Hg3Zn5S5Se3 (space group #156), I on the Se site (ISe) (next to 4 Hg), 1 out of 9 / PBEsol / substitution energy: 0.50 eV
La5Ir2Sn (space group #69), Al on the Sn site (AlSn), 1 out of 4 / r2SCAN / substitution energy: 1.52 eV
BaAuAl2Ge (space group I4mm), As substituting for Ge, 1 in 5 / r2SCAN / substitution energy: -0.49 eV
L12-ordered Au3Cu, Na on the Cu site (NaCu), 1 out of 8 / optPBE-vdW (remark: doubtful: it includes the strain energy of another functional's geometry) / substitution energy: -0.78 eV
Ca2PtSi (space group R3m), Au substituting for Pt, 1 in 7 / PET-OMat-S (machine-learned potential) / substitution energy: 0.93 eV
Pb5Sn2Se2Te5 (space group #8), Bi on the Pb site (BiPb) (site 2 of 5), 1 out of 15 / HSE06 / substitution energy: 1.18 eV
monoclinic As2Se3, S on the Se site (SSe) (site 1 of 3), 1 out of 24 / r²SCAN+D3(BJ) / substitution energy: -0.21 eV
Ca2Zn3Al (space group #194), Mg on the Zn site (MgZn), 1 out of 18 / r2SCAN / substitution energy: 0.42 eV
Ti3Sn (space group #221), Si on the Ti site (SiTi), 1 out of 24 / BEEF-vdW / substitution energy: -0.31 eV
Ti3Pt (space group Pm-3n), Si substituting for Pt, 1 in 8 / r²SCAN+D3(BJ) / substitution energy: 0.52 eV
rock salt SnTe (space group #225), N on the Te site (NTe), 1 out of 16 / PBEsol / substitution energy: 2.28 eV
rock salt TaC (space group #225), Pd on the Ta site (PdTa), 1 out of 16 / SevenNet-0 (machine-learned potential) / substitution energy: 3.51 eV